| formula | case | theory | remark | core-level C 1s binding energy (from the vacuum level of the adsorbate-free surface, calibrated to one measured line) [eV] |
|---|---|---|---|---|
| SiO<sub>2</sub>(101) (α-cristobalite, single SiOH: 4.9 nm⁻²) | C atom (in C8H21HfN2; bonded to 3 H and C; one of 4 alike) of the adsorbed product of the step O-Hf(NEt2)3* → O-HfH(NEt2)2* + EtN=CHMe (earlier: Hf(NEt2)4 binds at O-H and loses NEt2 as HNEt2), coverage 0.61 per nm² | PBEsol ΔSCF on r²SCAN+rVV10 geometries | its lab check passed, but had no case like this; the product may have lower forms | 290.03 |